- In-Ga-O in the amorphous phase (In:Ga at. ratio 1:5), O atom (bonded to 1 In and 2 Ga; 3.25 Å from the defect) at interstitial H (charge -1; as H on metal; nearest metals Ga at 1.5 Å, In at 2.3 Å, Ga at 2.3 Å, Ga at 3.5 Å and Ga at 3.5 Å): HSE06 on r²SCAN geometries (remark: such values missed their lab check; a learned potential made the glass; usually not the lowest form at this charge; includes a lasting rearrangement of the glass) ¹⁷O quadrupolar coupling constant C_Q 7.08 MHz
- amorphous In-Ga-Zn oxide (In:Ga:Zn = 2:3:1), O atom (bonded to 1 In and 2 Ga; 2.53 Å from the defect) at interstitial H (charge -1; as H on metal; nearest metals In at 1.9 Å, In at 2.0 Å, Ga at 3.0 Å, Ga at 3.2 Å and In at 3.4 Å): LAK on r²SCAN geometries (remark: such values missed their lab check; a learned potential made the glass; the structure isn't a minimum in HSE06; usually not the lowest form at this charge; the sign means little, as η is near 1) ¹⁷O quadrupolar coupling constant C_Q -3.96 MHz